Simulation summary

Within r2SCAN meta-GGA, trigonal SnSi<sub>2</sub> (P3m1, No. 156) (biaxially strained by +3.6% in the (0001) plane) is found to have an a-axis length of 4.264 Å, a c-axis lattice parameter of 9.965 Å, a density ρ of 3.702 g/cm3, a ⟨d<sub>NN</sub>⟩ of 2.511 Å, a shortest Sn–X distance (X in the first shell) of 2.603 Å and a longest Sn bond length in the first coordination shell of 2.615 Å.

tetragonal Fe<sub>2</sub>Al (I4/mmm, No. 139) was studied in r2SCAN meta-GGA (remark: doubtful: it relaxed to a cell whose proportions differ from the given one's by over 8%), where its net magnetization equals 1.64 μ_B/atom.

rhombohedral ZrSn<sub>3</sub>Se<sub>8</sub> (R-3m, No. 166) was studied in HISS (remark: doubtful: it includes the strain energy of another functional's geometry), where its E<sub>mix</sub> (ref. SnSe<sub>2</sub> and ZrSe<sub>2</sub>, both R-3m) equals 46.64 meV atom⁻¹.

trigonal TiNb<sub>2</sub>V<sub>2</sub>N<sub>5</sub> (P3m1, No. 156) was studied in vdW-DF3-opt2, where its density of states within about 0.2 eV of the Fermi energy equals 0.337 states/eV per atom.

Within DFT (PBEsol), hexagonal BaZn<sub>2</sub>Sn<sub>3</sub> (P6/mmm, No. 191) is found to have a compression modulus of 47 GPa.

Within HSE06 hybrid DFT, orthorhombic YNiB<sub>2</sub> (Amm2, No. 38) (lattice parameters set to YNiC<sub>2</sub> values) is found to have a lowest zone-center optical phonon frequency (negative if imaginary) of 149.7 cm^-1.

V2Cr3 (I4/mmm) was studied in DFT (PBEsol) (remark: without LO-TO splitting), where its maximum zone-center phonon frequency (no LO-TO splitting) equals 338 cm^-1.

Within DFT (PBEsol), Mo6PtAg (Pm-3) is found to have an a-axis length of 4.970 Å, a density ρ of 11.88 g/cm3 and a ⟨d<sub>NN</sub>⟩ of 2.549 Å.